Simulation summary

gamma-TiCu (P4/nmm) by BLYP (remark: doubtful: it includes the strain energy of another functional's geometry) → relative energy E_rel (reference: P-6m2 structure) -228.2 meV atom⁻¹
BaSrZr2O6 (P4/mmm), +2% biaxial strain in the (001) plane, other dimensions held by DFT (PBEsol) (remark: doubtful) → E_strain 13.23 meV atom⁻¹